Within rev-vdW-DF2, the surface reaction CHOH_ads → HCO_ads + H_ads on single-crystal Rh(100) (remark: not checked against measurements) is found to have a reaction energy at infinite separation of the adsorbed species of -0.69 eV.

Within r2SCAN+rVV10//rev-vdW-DF2, the surface reaction H2(a) → 2 H(a) on iridium (111) precovered with 2.5 Me-amd per square nanometre (1.61 nm² cell, Me-amd: N,N'-dimethylacetamidinate) (remark: not checked against measurements) is found to have a reaction energy at infinite separation of the adsorbed species of -1.13 eV.

Within RPBE//rev-vdW-DF2, surface reaction Al(C2H5)Br* → AlBr* + C2H5* over Al-terminated D0_23-ZrAl3(110) (remark: this method puts whole depositions too far uphill) is found to have a reaction energy at infinite separation of the adsorbed species of 0.32 eV.